At the HSE06 level, the hexagonal ZnTiO3 (10-11) surface (film thickness 12.5 Å) shows a valence band maximum below the vacuum level of 7.75 eV.

According to LDA, BaBrI in P-62m has a directionally averaged hole effective mass (harmonic mean) of 0.701 m_0.

According to HSE06, the IrPt2 (10-10) surface in P-3m1 (film thickness 7.2 Å) has a theoretical energy gap of 0.00 eV.

At the optB86b-vdW level, a substitutional Bi impurity at the Ti site (14-fold site) in Ti2Ni in Fd-3m (1 of 16 replaced) shows a mean density of states in a window of roughly ±0.4 eV centred on E_F of 1.372 states/eV per atom.

According to PBEsol, the UAl4 (100) surface in Imma (film thickness 6.5 Å) (remark: not the ground state) has a mean nearest-neighbour (NN) spacing of 2.771 Å, a distance between the top and bottom atomic planes of the slab of 4.599 Å and a shortest nearest-neighbor distance of 2.653 Å.

According to PBEsol, the NaAcPb2S4 (100) surface in I4/mmm (film thickness 5.9 Å) has a conduction band minimum below the vacuum level of 2.50 eV.

At the vdW-DF3-opt2 level, a substitutional Hf impurity at the Zr site (next to 4 Al, 4 Pd and 4 Zr) in Zr3Pd2Al in P4/mmm (1 of 12 replaced) shows a mean density of states in a window of roughly ±0.4 eV centred on E_F of 0.898 states/eV per atom.

At the HSE06 level, the TaAlN2 (11-20) surface in P3m1 (film thickness 9.3 Å) (remark: doubtful) shows a conduction band minimum below the vacuum level of 2.87 eV.